Computed values

[r2SCAN+rVV10] free-standing (001) slab of polar orthorhombic (Pca21) ZrO2 with 6 cation layers, [001] polar axis, 1 N per 27 Å² cell replacing O on the positive side, each paired with one H⁺ added to the negative side (remark: not checked against measurements): ⟨M–O⟩ bond length of 2-coordinated O at the negative polar (P⁻) termination = 2.01 Å, mean Bader charge on O atoms coordinated to 2 cations on the negatively poled surface = -1.24 e, ⟨M–O⟩ bond length of 3-coordinated O at the negative polar (P⁻) termination = 2.18 Å, mean Bader charge on O atoms coordinated to 3 cations on the negatively poled surface = -1.35 e, average cation–OH bond length for 2-fold coordinated OH on the negative polar surface = 2.19 Å, average Bader charge of OH coordinated to 2 cations on the negatively polarized surface = -0.68 e
[hybrid DFT (HSE06)] cubic SrTiO3 [Pm-3m, No. 221], Co substitutional on Ti (remark: this method missed its lab check): lowest stable defect charge state = -2 e
[rev-vdW-DF2] atomic F adsorbed on Al-terminated θ-CuAl2(001): smallest bond length between F of the adsorbate and Al of the surface = 1.70 Å
[r2SCAN+rVV10] free-standing (001) slab of polar orthorhombic (Pca21) Hf0.5Zr0.5O2 with 8 cation layers, bulk Ps along c, interleaved Hf and Zr atomic layers, nothing adsorbed, faces named from the direction of Ps as cut (remark: not checked against measurements; the film left that phase as it relaxed, and what it became depends on the search): layer-resolved ECoN, cation layer 1 from the positive (P+) polar surface = 4.8, layer-resolved ECoN, cation layer 2 from the positive (P+) polar surface = 5.9, layer-resolved ECoN, cation layer 3 from the positive (P+) polar surface = 6.4, layer-resolved ECoN, cation layer 4 from the positive (P+) polar surface = 6.6, layer-resolved ECoN, cation layer 5 from the positive (P+) polar surface = 6.5, layer-resolved ECoN, cation layer 6 from the positive (P+) polar surface = 6.4
[DD-PBE0 on HSE06 geometries] low quartz (SiO2), C substitutional on O, charge +1, spin 1/2, about C1 symmetry, nucleus: O with 1 C at 1.38 Å and 1 Si at 1.67 Å, 1.38 Å from the atom with the most spin (remark: this charge is never the stable one): isotropic ¹⁷O hyperfine constant A_iso = -22.4 MHz, uniaxial hyperfine constant b of the oxygen-17 nucleus (A∥ = a + 2b) = -24.8 MHz, electric quadrupole interaction constant eQV_zz/h of O-17 = -10.4 MHz, Voronoi atomic spin population ρ = 0.130 electrons
[harmonic transition-state theory on rev-vdW-DF2] dissociation of adsorbed BCl into adsorbed B and Cl on Cu(111) (remark: this method missed its lab check on barriers): base-10 logarithm of the forward reaction rate constant in s⁻¹ at 200 °C = -4.2, base-10 logarithm of the forward reaction rate constant in s⁻¹ at 300 °C = -1.3, base-10 logarithm of the forward reaction rate constant in s⁻¹ at 400 °C = 0.8, log10 of the reverse rate constant in s⁻¹ at 300 °C, per site at unit coverages = 8.1
[DD-PBE0 + transition-state theory with r2SCAN prefactors] missing oxygen atom in amorphous In-Ga-Zn oxide with In, Ga and Zn in the atomic ratio 2:3:1, per-site values, averaged (remark: a learned potential made the glass; not checked against measurements; in r2SCAN it would probably ionise first at most sites; a larger cell would probably lower r2SCAN's barrier at most sites): log10 rate constant (s⁻¹) at 100 °C for the lowest-barrier vacancy migration step, q = 0 = -12.4, log10 rate constant (s⁻¹) at 250 °C for the lowest-barrier vacancy migration step, q = 0 = -4.9, log10 rate constant (s⁻¹) at 400 °C for the lowest-barrier vacancy migration step, q = 0 = -0.7
[r2SCAN+rVV10 on rescaled rev-vdW-DF2 geometries] Si in place of one Ru atom 4.4 Å below the Ru(10-11) surface (remark: the same calculation in rev-vdW-DF2 missed its lab check on pure metals): substitutional energy of Si at the Ru site (μ_Si and μ_Ru from the pure solids) = -0.43 eV
[r2SCAN ΔSCF on r2SCAN+rVV10 geometries] β-Ga2O3 (010) surface without adsorbates, Cl atom (in Cl3Hf; bonded to Hf, and to Ga of the surface; one of 2 alike) of the adsorbed product of the step HfCl4 → HfCl3* + Cl*, adsorption density 0.73 nm⁻² (remark: not checked against measurements; the surface is metastable, as it has a lower form; the product may have lower forms): Cl 2p3/2 binding energy shift relative to Cl bonded to Hf in gas-phase HfCl4 = -0.82 eV, Cl 2p3/2 BE shift, initial-state part (reference: Cl bonded to Hf in gas-phase HfCl4) = 0.45 eV, final-state relaxation contribution to the Cl 2p3/2 chemical shift from chlorine bonded to hafnium in the free HfCl4 molecule = -1.27 eV
[a collision-limit estimate on ωB97M(2)//PBE0-D3(BJ)] gas-phase reaction Zn(dmp)2 → Zn(dmp) + dmp, dmp: 3-dimethylaminopropyl (remark: not checked against measurements): log10 k∞ (s⁻¹), upper bound, 200 °C = -15.0, log10 k∞ (s⁻¹), upper bound, 300 °C = -8.5, log10 k∞ (s⁻¹), upper bound, 400 °C = -3.9
[HSE06 ΔSCF on r2SCAN geometries] baddeleyite-type HfO2, pair made of an interstitial F atom and a Sn substitutional on Hf, charge -1, atom: O with 2 Hf at 2.04 to 2.05 Å and 1 Sn at 2.15 Å, 2.2 Å from the defect (remark: such values missed their lab check): oxygen 1s core-electron binding energy minus its value at the same site in the defect-free lattice = -0.36 eV, O 1s core-level binding energy shift relative to the average over O sites in the perfect crystal = -0.62 eV
[hybrid DFT (HSE06)] Si(001)/SiO2/ZrO2 stack, Si atom (bonded to 4 O at 1.61 to 1.64 Å; 3.0 Å into the amorphous SiO2 from the Si/SiO2 interface at the channel's upper face) in a stack (remark: one small model of the interface): IAO partial charge on Si in the ground state = 1.82 e